Simulation summary

Within hybrid DFT (HSE06), ordered Sc0.8Ga0.2N in Immm is found to have a calculated E_gap of 1.47 eV.

The (10-10) surface of Cs2PbCl6 in P-3m1 (12.6 Å film) was studied in hybrid DFT (HSE06), where its calculated E_gap equals 2.88 eV.